{"compound": "wurtzite AlN", "space_group": "P63mc", "system": "Cl on N's site, charge -1, spin 1/2, about Cs symmetry, nucleus: Al with 3 N at 1.89 to 1.99 Å and 1 Cl at 2.31 Å, with the most spin", "method": "DFT-HSE06", "remark": "the isotropic part lacks core polarization", "isotropic ²⁷Al hyperfine coupling a [MHz]": 69.6, "axial ²⁷Al hyperfine coupling b (A∥ = a + 2b) [MHz]": 11.2}
{"compound": "corundum (aluminum oxide)", "system": "point defect Cu(i), charge +3, spin 1, about S6 symmetry, nucleus: Al with 6 O at 1.81 to 2.12 Å, 3.73 Å from the atom with the most spin, mean of 6 alike", "method": "r2SCAN on HSE06 geometries", "remark": "the isotropic part lacks core polarization", "isotropic ²⁷Al hyperfine coupling a [MHz]": 0.00, "axial ²⁷Al hyperfine coupling b (A∥ = a + 2b) [MHz]": 0.56}